At the r2SCAN+rVV10 and r2SCAN level, Au2GeS4Sr (space group #23) shows an elastic constant C44 of 4.4 GPa, an elastic constant C55 of 13.8 GPa and an elastic constant C66 of 8.9 GPa.
At the r2SCAN+rVV10 and r2SCAN level, Cd7ZnTe8 (space group F-43m) shows an elastic constant C11 of 55.2 GPa, an elastic constant C12 of 38.0 GPa and an elastic constant C44 of 20.5 GPa.
At the r2SCAN level, O23Rb6Si10 (space group #38) shows an elastic constant C44 of 23.0 GPa, an elastic constant C55 of 29.5 GPa and an elastic constant C66 of 26.0 GPa.
At the r2SCAN level, F6Rb2Ti (space group #186) shows an elastic constant C11 of 42.6 GPa, an elastic constant C12 of 17.2 GPa, an elastic constant C13 of 16.8 GPa, an elastic constant C33 of 36.0 GPa and an elastic constant C44 of 12.1 GPa.